| Formula | Space group | Case | Functional | Density of electronic states g(E) within roughly 0.4 eV on either side of the Fermi level [states/eV per atom] |
|---|---|---|---|---|
| La4Ga3Sn | #25 | - | HSE06 | 0.705 |
| AgCuZnGeTe4 | #82 | Pb_Ag center, substitution level 1/4 | WC | 0.280 |
| ordered Ga1.5Al0.5NSb | #1 | V_Ga (q = 0) center (site 1 of 6), 32-atom host supercell | r2SCAN | 0.183 |
| Sc5ZrN6 | C2/m | - | rMS-RPBEl | 0.121 |
| LaCoO3 | R-3c | - | PBEsol | 0.685 |
| NiAu5In4 | #2 | Ag_In center (next to 4 Au and 2 Ni), substitution level 1/12 | SOGGA | 0.396 |
| La3SeS2 | #164 | La_i (q = 0) center, 24-atom host supercell | AM05 | 0.538 |
| La2PdSb2 | #186 | V_La (q = 0) center (site 1 of 2), 40-atom host supercell | PBEsol | 0.386 |